Formula & Space group & Case & Theory & Remark & Result \\
\hline
La2PtIn & Fm-3m & - & DFT-PBE & - & mean atomic volume 28 Å^3/atom \\
Ba3BN3 & P4/mmm & - & DFT (r2SCAN) & - & mean atomic volume 21 Å^3/atom \\
Ti$_{5}$Sb$_{3}$ & I4/mcm & - & DFT (r2SCAN) & the magnetic order is undecided & magnetization M 0.1 Bohr magnetons per atom \\
Na$_{2}$Pb$_{2}$O$_{3}$ & I2$_{1}$3 & - & DFT (r2SCAN) & - & density ρ 6.97 g/cc; atomisation energy per atom 3.69 eV per atom \\
ZrSnS$_{3}$ & Pnma & - & the study of doping limits (r²SCAN+rVV10, against HSE06's band edges) & - & E$_{F}$ − E$_{V}$ at the p-type doping limit 0.13 eV; n-type dopability limit below the conduction-band minimum (CBM) -0.19 eV \\
Ca$_{3}$Y$_{3}$Pd$_{6}$H & R3 & non-spin-polarized & DFT (r2SCAN) & - & formation energy per atom -0.7 eV per atom \\
impurity atom of cadmium in the GaN lattice & - & - & VASP (HSE06 on PBE+U geometries) & - & rate coefficient for radiative electron capture 0.534 10⁻¹³ cm³/s \\
Al2O3: α-Al2O3 with 3 H added, in charge state +1, structure 268d36 & - & - & our DFT code (PBEsol) & - & total energy change from the initial state -2.58 eV \\